Simulation summary

step in which adsorbed TiCl4 and adsorbed AlCl3 react to give adsorbed AlCl4 and adsorbed TiCl3 on Al-terminated Al3Ti(110) by harmonic transition-state theory on RPBE//rev-vdW-DF2 (remark: the program warned about an electronic state; close to its periodic image, so may depend on the cell's size; only an estimate, as no saddle converged) → log10 of the forward rate coefficient in s⁻¹ per surface site at 200 °C, for unit coverages of the reactants -0.9, log10 of the forward rate coefficient in s⁻¹ per surface site at 300 °C, for unit coverages of the reactants 1.6, log10 of the forward rate coefficient in s⁻¹ per surface site at 400 °C, for unit coverages of the reactants 3.3, log10 of the reverse rate constant in s⁻¹ at 300 °C, per site at unit coverages 7.4
TaF4(a) → TaF3(a) + F(a) on the Al-terminated (110) face of Al3Ta by harmonic transition-state theory on rev-vdW-DF2 (remark: this method missed its lab check on barriers) → log10 k_fwd (s⁻¹) at 200 °C 7.1, log10 k_fwd (s⁻¹) at 300 °C 8.1, log10 k_fwd (s⁻¹) at 400 °C 8.7, log10 of the reverse rate constant in s⁻¹ at 300 °C, per site at unit coverages 10.4
surface reaction NH3_ads + Br_ads → NH2_ads + HBr_ads on Si-terminated C54-TiSi2(111) by harmonic transition-state theory on optB88-vdW//rev-vdW-DF2 (remark: the same calculation in rev-vdW-DF2 missed its lab check on barriers) → log10 of the forward rate coefficient in s⁻¹ per surface site at 200 °C, for unit coverages of the reactants 2.7, log10 of the forward rate coefficient in s⁻¹ per surface site at 300 °C, for unit coverages of the reactants 4.4, log10 of the forward rate coefficient in s⁻¹ per surface site at 400 °C, for unit coverages of the reactants 5.6, log10 of the reverse rate constant in s⁻¹ at 300 °C, per site at unit coverages 10.1
the reaction CH3C(C)CC(CH)CH3* → CH3C(C)CCCH3* + CH* on Ru(10-11) by harmonic transition-state theory on optB88-vdW//rev-vdW-DF2 (remark: the same calculation in rev-vdW-DF2 missed its lab check on barriers) → log10 k_fwd (s⁻¹) at 200 °C 6.3, log10 k_fwd (s⁻¹) at 300 °C 7.5, log10 k_fwd (s⁻¹) at 400 °C 8.3, log10 of the reverse rate constant in s⁻¹ at 300 °C, per site at unit coverages 0.0
bond scission of adsorbed MoO(CH3)Cl that gives Mo(CH3)Cl* and O* on molybdenum (110) by harmonic transition-state theory on RPBE//rev-vdW-DF2 → log10 k_fwd (s⁻¹) at 200 °C 12.5, log10 k_fwd (s⁻¹) at 300 °C 12.6, log10 k_fwd (s⁻¹) at 400 °C 12.8, log10 of the reverse rate constant in s⁻¹ at 300 °C, per site at unit coverages 4.7
reaction Al(CH3)3* → Al(CH3)2* + CH3* on Al/Ni-terminated NiAl(110) precovered with 4.3 CO per nm², 0.94 nm² cell by harmonic transition-state theory on r²SCAN+rVV10//rev-vdW-DF2 (remark: the same calculation in rev-vdW-DF2 missed its lab check on clean surfaces' barriers; may be too fast, as any rise to the separated fragments isn't counted) → log10 k_fwd (s⁻¹) at 200 °C 11.5, log10 k_fwd (s⁻¹) at 300 °C 11.8, log10 k_fwd (s⁻¹) at 400 °C 11.9, decadic logarithm of the reactive sticking coefficient at 300 °C in the absence of blocking by the layer 0.0
bond scission of adsorbed CF2 that gives CF* and F* on iridium (211) by harmonic transition-state theory on r²SCAN+rVV10//rev-vdW-DF2 (remark: the same calculation in rev-vdW-DF2 missed its lab check on barriers) → log10 k_fwd (s⁻¹) at 200 °C 5.6, log10 k_fwd (s⁻¹) at 300 °C 6.8, log10 k_fwd (s⁻¹) at 400 °C 7.7, log10 of the reverse rate constant in s⁻¹ at 300 °C, per site at unit coverages 0.4
Ir(CH2CHCH2)(CO)3(ads) → Ir(CH2CCH2)(CO)3(ads) + H(ads) on Si-terminated IrSi(011) (axes b < a < c) by harmonic transition-state theory on optB88-vdW//rev-vdW-DF2 (remark: the same calculation in rev-vdW-DF2 missed its lab check on barriers) → log10 k_fwd (s⁻¹) at 200 °C -0.3, log10 k_fwd (s⁻¹) at 300 °C 2.1, log10 k_fwd (s⁻¹) at 400 °C 3.8, log10 of the reverse rate constant in s⁻¹ at 300 °C, per site at unit coverages 0.0, log10 of the reaction probability per incident gas molecule at 300 °C 0.0
the reaction iPr-dad* → 2 CH3CH(CH3)NCH* on Ni(111), iPr-dad: 1,4-diisopropyl-1,4-diazabutadiene by harmonic transition-state theory on RPBE//rev-vdW-DF2 → log10 k_fwd (s⁻¹) at 200 °C 8.8, log10 k_fwd (s⁻¹) at 300 °C 9.6, log10 k_fwd (s⁻¹) at 400 °C 10.2, log10 of the reverse rate constant in s⁻¹ at 300 °C, per site at unit coverages 5.4, log10 of the reaction probability per incident gas molecule at 300 °C -9.8
the reaction CHC* → CH* + C* on Ni/Si-terminated NiSi(111) by harmonic transition-state theory on r²SCAN+rVV10//rev-vdW-DF2 (remark: the same calculation in rev-vdW-DF2 missed its lab check on barriers; the saddle has no imaginary mode on a rigid slab; the surface itself rearranges; the barrier may be too low, as DFT didn't follow the whole path) → log10 k_fwd (s⁻¹) at 200 °C -3.1, log10 k_fwd (s⁻¹) at 300 °C -0.3, log10 k_fwd (s⁻¹) at 400 °C 1.8
elementary step CH2CHC* + O* → CHCHC* + OH* on Rh(111) by harmonic transition-state theory on optB88-vdW//rev-vdW-DF2 (remark: the same calculation in rev-vdW-DF2 missed its lab check on barriers) → log10 of the forward rate coefficient in s⁻¹ per surface site at 200 °C, for unit coverages of the reactants -0.4, log10 of the forward rate coefficient in s⁻¹ per surface site at 300 °C, for unit coverages of the reactants 2.0, log10 of the forward rate coefficient in s⁻¹ per surface site at 400 °C, for unit coverages of the reactants 3.6, log10 of the reverse rate constant in s⁻¹ at 300 °C, per site at unit coverages 4.7
adsorbed NH3 + adsorbed O → adsorbed NH2 + adsorbed OH on Al-terminated θ-CuAl2(001) by harmonic transition-state theory on rev-vdW-DF2 (remark: this method missed its lab check on barriers) → log10 of the forward rate coefficient in s⁻¹ per surface site at 200 °C, for unit coverages of the reactants 2.7, log10 of the forward rate coefficient in s⁻¹ per surface site at 300 °C, for unit coverages of the reactants 4.4, log10 of the forward rate coefficient in s⁻¹ per surface site at 400 °C, for unit coverages of the reactants 5.6, log10 of the reverse rate constant in s⁻¹ at 300 °C, per site at unit coverages 7.4
the reaction TaF2* → TaF* + F* on N-terminated ε-TaN(10-11) by harmonic transition-state theory on RPBE//rev-vdW-DF2 → log10 k_fwd (s⁻¹) at 200 °C 6.9, log10 k_fwd (s⁻¹) at 300 °C 8.0, log10 k_fwd (s⁻¹) at 400 °C 8.7, log10 of the reverse rate constant in s⁻¹ at 300 °C, per site at unit coverages 4.9
conversion of CH* + O* to OH* + C* on the Cu(111) slab by harmonic transition-state theory on rev-vdW-DF2 (remark: this method missed its lab check on barriers) → log10 of the forward rate coefficient in s⁻¹ per surface site at 200 °C, for unit coverages of the reactants -3.7, log10 of the forward rate coefficient in s⁻¹ per surface site at 300 °C, for unit coverages of the reactants -0.7, log10 of the forward rate coefficient in s⁻¹ per surface site at 400 °C, for unit coverages of the reactants 1.4, log10 of the reverse rate constant in s⁻¹ at 300 °C, per site at unit coverages 5.1
reaction W((CH3)3CN)2(N(CH3)2)2* → W((CH3)3CN)2(CH3NCH2)(N(CH3)2)* + H* on W(110) by harmonic transition-state theory on optB88-vdW//rev-vdW-DF2 (remark: the same calculation in rev-vdW-DF2 missed its lab check on barriers) → log10 k_fwd (s⁻¹) at 200 °C 6.6, log10 k_fwd (s⁻¹) at 300 °C 7.7, log10 k_fwd (s⁻¹) at 400 °C 8.5, log10 of the reverse rate constant in s⁻¹ at 300 °C, per site at unit coverages -1.9, log10 of the reaction probability per incident gas molecule at 300 °C 0.0
reaction Ti(CH3NCH2)(N(CH3)2)Cl2* → Ti(N(CH3)2)Cl2* + CH3NCH2* on Al-terminated γ-TiAl(110) by harmonic transition-state theory on r²SCAN+rVV10//rev-vdW-DF2 (remark: the same calculation in rev-vdW-DF2 missed its lab check on barriers; the slab's lower magnetic state isn't used) → log10 k_fwd (s⁻¹) at 200 °C 6.8, log10 k_fwd (s⁻¹) at 300 °C 8.0, log10 k_fwd (s⁻¹) at 400 °C 8.9, log10 of the reverse rate constant in s⁻¹ at 300 °C, per site at unit coverages 8.1
the reaction Si3H8* → SiH3SiHSiH3* + H* on Si-terminated NiSi2(111) by harmonic transition-state theory on rev-vdW-DF2 (remark: this method missed its lab check on barriers) → log10 k_fwd (s⁻¹) at 200 °C 7.9, log10 k_fwd (s⁻¹) at 300 °C 8.7, log10 k_fwd (s⁻¹) at 400 °C 9.3, log10 of the reverse rate constant in s⁻¹ at 300 °C, per site at unit coverages 2.2, log10 of the reaction probability per incident gas molecule at 300 °C -3.5
CH3CO* → CH3C* + O* on Al/Rh-terminated RhAl(110) by harmonic transition-state theory on optB88-vdW//rev-vdW-DF2 (remark: the same calculation in rev-vdW-DF2 missed its lab check on barriers) → log10 k_fwd (s⁻¹) at 200 °C 0.6, log10 k_fwd (s⁻¹) at 300 °C 2.6, log10 k_fwd (s⁻¹) at 400 °C 4.0, log10 of the reverse rate constant in s⁻¹ at 300 °C, per site at unit coverages 2.3
Al(CH3)2Cl2* → Al(CH3)2Cl* + Cl* on Al/Ir-terminated IrAl(110) by harmonic transition-state theory on r²SCAN+rVV10//rev-vdW-DF2 (remark: the same calculation in rev-vdW-DF2 missed its lab check on barriers) → log10 k_fwd (s⁻¹) at 200 °C 10.0, log10 k_fwd (s⁻¹) at 300 °C 10.5, log10 k_fwd (s⁻¹) at 400 °C 10.8, log10 of the reverse rate constant in s⁻¹ at 300 °C, per site at unit coverages 5.1
Co(CH2CHCH2)(CO)3* → Co(CO)3* + CH2CHCH2* on Al/Co-terminated CoAl(110) by harmonic transition-state theory on r²SCAN+rVV10//rev-vdW-DF2 (remark: the same calculation in rev-vdW-DF2 missed its lab check on barriers; the program warned about an electronic state; the slab's lower magnetic state isn't used) → log10 k_fwd (s⁻¹) at 200 °C 7.8, log10 k_fwd (s⁻¹) at 300 °C 8.9, log10 k_fwd (s⁻¹) at 400 °C 9.7, log10 of the reverse rate constant in s⁻¹ at 300 °C, per site at unit coverages -18.9, log10 of the reaction probability per incident gas molecule at 300 °C -1.8
reaction Mo((CH3)3CN)* → MoN* + CH3C(CH3)CH3* on Mo/N-terminated β-Mo2N(001) by harmonic transition-state theory on RPBE//rev-vdW-DF2 (remark: the program warned about an electronic state; the barrier may be too low, as DFT didn't follow the whole path) → log10 k_fwd (s⁻¹) at 200 °C -0.5, log10 k_fwd (s⁻¹) at 300 °C 1.9, log10 k_fwd (s⁻¹) at 400 °C 3.6
CH3NH2* → CH3NH* + H* on Al/Sc-terminated Al3Sc(111) by harmonic transition-state theory on RPBE//rev-vdW-DF2 → log10 k_fwd (s⁻¹) at 200 °C 2.0, log10 k_fwd (s⁻¹) at 300 °C 4.0, log10 k_fwd (s⁻¹) at 400 °C 5.4, log10 of the reverse rate constant in s⁻¹ at 300 °C, per site at unit coverages 2.6, log10 of the reaction probability per incident gas molecule at 300 °C -7.2
CH3Br* → CH3* + Br* on the Si-terminated (10-11) surface of hexagonal MoSi2 by harmonic transition-state theory on RPBE//rev-vdW-DF2 → log10 k_fwd (s⁻¹) at 200 °C 1.5, log10 k_fwd (s⁻¹) at 300 °C 3.3, log10 k_fwd (s⁻¹) at 400 °C 4.5, log10 of the reaction probability per incident gas molecule at 300 °C -12.5
CH2CH* → CH2* + CH* on the Si-terminated TiSi(210) surface (b < c < a) by harmonic transition-state theory on optB88-vdW//rev-vdW-DF2 (remark: the same calculation in rev-vdW-DF2 missed its lab check on barriers) → log10 k_fwd (s⁻¹) at 200 °C -2.3, log10 k_fwd (s⁻¹) at 300 °C 0.4, log10 k_fwd (s⁻¹) at 400 °C 2.3, log10 of the reverse rate constant in s⁻¹ at 300 °C, per site at unit coverages 0.8